Calculations on zinc telluride(010) surface in No. 59 (film thickness 19.8 Å) with r2SCAN yield a conduction band minimum below the vacuum level of 3.41 eV. In the lab, ZnTe (cubic, F-43m) shows an electron affinity of 3.5 eV.
Calculations on Ga3As2Sb(110) surface in No. 36 (film thickness 12.1 Å) with SCAN+rVV10 yield a conduction band minimum below the vacuum level of 3.94 eV.
With r²SCAN+rVV10, we obtain for CaBi2O4(001) surface in No. 12 (film thickness 6.1 Å) a conduction band minimum below the vacuum level of 3.08 eV.
Calculations on the (010) surface of SnGe5 in P21/m (8.2 Å film, hydrogen-capped) with r2SCAN yield a conduction band minimum below the vacuum level of 3.45 eV.